DFT (LDA) predicts that trigonal PtSe8Ta2W (P3m1) has an electronic density of states near the Fermi level (within about 0.4 eV) of 0.523 states/eV per atom.
optB88-vdW predicts that orthorhombic Fe3Ge8Mn (C222) has an electronic density of states near the Fermi level (within about 0.4 eV) of 0.519 states/eV per atom, a spin polarisation near the Fermi level of -20.56 % and a largest on-site spin moment of 1.255 μB.
SCAN predicts that CsFe2SiAs (I4mm) (spins alternating (001) planes) has an electronic density of states near the Fermi level (within about 0.4 eV) of 0.478 states/eV per atom and a largest on-site spin moment of 1.721 μB.
DFT-PBE predicts that hexagonal NaO9Sb3 (P6/mmm) (+2% (0001) biaxial strain) (remark: doubtful) has an electronic density of states near the Fermi level (within about 0.4 eV) of 0.537 states/eV per atom and an elastic strain energy of 11.82 meV per atom.
rev-vdW-DF2 gives PdN6H12O4 (C2/m) (on the lattice of NiN6H12O4) (remark: doubtful: the cells may be in different spin or electronic states, so their differences needn't come from the stated change) an electronic density of states near the Fermi level (within about 0.4 eV) of 0.263 states/eV per atom.
DFT-r2SCAN predicts that orthorhombic HfNb2O9Pb3 (Cmmm) (-1.2% (001) biaxial strain) has an electronic density of states near the Fermi level (within about 0.4 eV) of 0.299 states/eV per atom and a mean in-plane stress σ_∥ (positive = tensile) of -4.969 GPa.
DFT-r2SCAN gives KAu4In6 (P-6m2) an electronic density of states near the Fermi level (within about 0.4 eV) of 0.318 states/eV per atom.
WC gives rhombohedral Au2ClO3 (R-3m) (remark: doubtful) an electronic density of states near the Fermi level (within about 0.4 eV) of 0.846 states/eV per atom.
DFT (LDA) gives HfZrTi2W8 (P3m1) (+2.4% biaxial strain in the (0001) plane, other dimensions held) an electronic density of states near the Fermi level (within about 0.4 eV) of 0.625 states/eV per atom.
GFN1-xTB (tight binding) gives Nb2WMoSe8 (Imm2) (+3% biaxial strain in the (010) plane) an electronic density of states near the Fermi level (within about 0.4 eV) of 0.539 states/eV per atom, an elastic strain energy of 14.74 meV per atom and a mean in-plane stress σ_∥ (positive = tensile) of 3.981 GPa.
DFT (LDA) predicts that orthorhombic MoSe8Sn3 (Pmm2) (remark: doubtful) has an electronic density of states near the Fermi level (within about 0.4 eV) of 0.399 states/eV per atom.
DFT-PBEsol predicts that monoclinic Ge4S5Se2Te (Cm) has an electronic density of states near the Fermi level (within about 0.4 eV) of 0.315 states/eV per atom.
optB86b-vdW gives rhombohedral HfSe8VZr2 (R3m) (under 4 GPa pressure) (remark: doubtful: the average over energy may be far from the value at the Fermi level itself, and can even change the other way) an electronic density of states near the Fermi level (within about 0.4 eV) of 0.425 states/eV per atom.
DFT (LDA) gives CuAl2-type CrSb2 (alternating spin-up and spin-down (001) planes) an electronic density of states near the Fermi level (within about 0.4 eV) of 1.067 states/eV per atom and a largest on-site spin moment of 0.971 μB. As measured, CrSb2 (phase not stated) has an ordered moment of 1.94 μB (for Cr, 4 K, neutron diffraction).
DFT-PBEsol predicts that orthorhombic GeMoSi (Pnma) has an electronic density of states near the Fermi level (within about 0.4 eV) of 0.123 states/eV per atom.
revPBE+D3(BJ) gives hexagonal Ge4Li9 (P6_3/mmc) (+2.4% uniaxial strain parallel to [0001]) an electronic density of states near the Fermi level (within about 0.4 eV) of 0.210 states/eV per atom.
WC predicts that tetragonal CaMn2Pb2 (I4/mmm) (alternating spin-up and spin-down (110) planes) has an electronic density of states near the Fermi level (within about 0.4 eV) of 0.666 states/eV per atom and a largest on-site spin moment of 3.836 μB.
DFT-r2SCAN gives ZrTa3Si8 (Amm2) an electronic density of states near the Fermi level (within about 0.4 eV) of 0.379 states/eV per atom.
DFT (LDA) predicts that orthorhombic Bi2NbO6 (Pbca) (under 5 GPa pressure) has an electronic density of states near the Fermi level (within about 0.4 eV) of 0.397 states/eV per atom.
TPSS gives monoclinic Hf3N6Nb2Ti (C2/m) (+3% strain along the [001] axis, no transverse cell relaxation) an electronic density of states near the Fermi level (within about 0.4 eV) of 0.365 states/eV per atom.
DFT-PBEsol gives orthorhombic Ga2N6ScY3 (Pmmm) an electronic density of states near the Fermi level (within about 0.4 eV) of 0.089 states/eV per atom.
DFT-PBEsol gives orthorhombic FeMnNi9Pt (Amm2) (+4.5% strain along the [100] axis, no transverse cell relaxation) an electronic density of states near the Fermi level (within about 0.4 eV) of 1.152 states/eV per atom, a spin polarisation near the Fermi level of -45.26 %, a largest on-site spin moment of 3.252 μB and an elastic strain energy of 18.25 meV per atom.
revPBE predicts that orthorhombic Mo2ReS8W (Pmm2) (+3% strain along the [100] axis, no transverse cell relaxation) has an electronic density of states near the Fermi level (within about 0.4 eV) of 0.270 states/eV per atom.
DFT-PBE gives orthorhombic MoO8TiV2 (Cmmm) an electronic density of states near the Fermi level (within about 0.4 eV) of 0.512 states/eV per atom, a spin polarisation near the Fermi level of 72.58 % and a largest on-site spin moment of 1.316 μB.